crystal	case	functional	remark	result
interface between SiO2 and Si(001) in model 2	Si dangling bond (backed by three Si, a model of the Pb1 centre) near the interface, 1.1 Å into the Si from interface 2, total charge 0, reaction: Si• + H2O → Si-OH + H	HSE06	one path at one site in one model; the released atom ends up bonded, not free; not checked against measurements	barrier for the forward reaction 0.89 eV; reverse barrier 0.72 eV; reaction energy, ΔE 0.17 eV
near-interface oxygen vacancy at SiO2/4H-SiC(11-20)	0.0 Å into the amorphous SiO2 from interface 1, total charge +1, reaction: Si-H-Si → Si-Si + H on a nearby anion	r2SCAN	one path at one site in one model; not checked against measurements	barrier for the forward reaction 1.73 eV; reverse barrier 1.69 eV; reaction energy, ΔE 0.04 eV
SiO2 on Si0.75Ge0.25(001) strained to Si	Si dangling bond (backed by two Si and one Ge, a model of the Pb1 centre) near the interface, 1.0 Å into the Si0.75Ge0.25 from interface 1, total charge 0, reaction: Si-H + HCl → Si-Cl + H2	HSE06	one path at one site in one model; not checked against measurements	barrier for the forward reaction 1.18 eV; reverse barrier 0.92 eV; reaction energy, ΔE 0.26 eV
As dangling bond (backed by one Al, one Ga and one In) near the interface of Al2O3 on As-terminated In0.5Ga0.5As(001)	1.0 Å into the In0.5Ga0.5As from interface 2, the lower As-terminated (001) face of In0.5Ga0.5As against Al2O3, total charge 0, reaction: As-H + NH3 → As-NH2 + H2	HSE06	one path at one site in one model; an end point may not be fully relaxed; more than one step, with one saddle converged; not checked against measurements	barrier for the forward reaction 2.24 eV